{"compound": "hydrogen-passivated Ge(100)-2×1 surface with a single H on every dimer atom", "system": "surface Ge atom (bonded to 3 Ge, and to Si of the adsorbate; 0.1 Å above the adsorbate-free surface's top heavy atom) beside the adsorbed product of the step Ge-H* + SiH2(NEt2)2 → Ge-SiH2(NEt2)* + HNEt2, adsorbed at a surface density of 0.78 × 10¹⁴ per cm²", "method": "HSE06 ΔSCF on r2SCAN+rVV10 geometries", "remark": "its lab check passed, but had no case like this; a 3p hole stands in for the 3d one; the product may have lower forms", "core-level Ge 3d5/2 binding energy (from the vacuum level of the adsorbate-free surface, calibrated to one measured line) [eV]": 33.58, "core-level Ge 3d5/2 binding-energy shift (relative to the substrate's own line) [eV]": -0.12}